Compound & System & Functional & Remark & Binding energy (positive if bound) relative to interstitial F 4.2 Å into the amorphous SiO2 (Fermi level at the VBM of GaN) [eV] & Binding energy (positive if bound) relative to interstitial F 4.2 Å into the amorphous SiO2 (Fermi level at mid-gap of GaN) [eV] & Binding energy (positive if bound) relative to interstitial F 4.2 Å into the amorphous SiO2 (Fermi level at the CBM of GaN) [eV] \\
\hline
an O vacancy with added F near the interface of SiO2 on the polar faces of GaN & 0.7 Å into the amorphous SiO2 from interface 1, the Ga face, (0001), of GaN against SiO2 & r²SCAN & one site in one model; not checked against measurements & 3.07 & 3.58 & 1.37 \\